## Mg at the Σ9 (221)[1-10] symmetric tilt grain boundary in fcc Ir, substituting for Ir, 4.51 solute atoms per nm²
PBEsol + spin-orbit coupling + Landauer transport results
remark: the same calculation in r2SCAN missed its lab check on pure metals' clean boundaries; may not be converged
increase in resistance-area product over the clean boundary: 0.299 fΩ m²
area-specific resistance: 0.971 fΩ m²
mean probability of electron backscattering at the interface: 64.5 %
Landauer–Büttiker conductance per unit area: 0.6646 ×10¹⁵ S/m²